Simulation summary

The (001) face of orthorhombic lanthanum niobium oxide (La3NbO7) (Cmcm) (terminated by La2O3 over 2 O, from the bulk band edges) was studied in r2SCAN, where its CBM depth below vacuum equals 0.92 eV.
Within r2SCAN, the (0001) face of rhombohedral Sc2(SO4)3 (R-3c) (terminated by Sc over 3 O, from the bulk band edges) is found to have a CBM depth below vacuum of 2.78 eV.